DFT results

Sr2MnWO6 (P21/c), +2.4% biaxial strain in the (100) plane / DFT-HSE06 (remark: not the ground state) / net magnetic moment: 0.50 μB/atom
K₅Co₂S₄Br (I4mm) / PET-OMat-S (machine-learned potential) / bulk modulus: 26 GPa
PSO (I4/mmm) / DFT (LDA) / density of states within about 0.2 eV of the Fermi level: 0.140 states/eV per atom
C₁₆Cl₈N₂ (P-1) / r²SCAN+D3(BJ) / mean electron effective mass: 3.72 m_e
CoNi₁₂Au₃ (P4/mmm) / DFT-r2SCAN / theoretical band gap: 0.00 eV
Fe₃Ni₅ (P4/mmm) / PET-OMat-S (machine-learned potential) / shear modulus (Hill average): 83.56 GPa / Young's modulus (Hill average): 214.7 GPa / elastic constant C11: 319.1 GPa / elastic constant C12: 36.93 GPa / elastic constant C13: 133.1 GPa / elastic constant C33: 254.7 GPa
C₂N₂Se (Cmce), at 4 gigapascals / HISS / theoretical band gap: 4.83 eV
WReTe₄ (Cmm2) / rev-vdW-DF2 / volume: 26.7 Å³/atom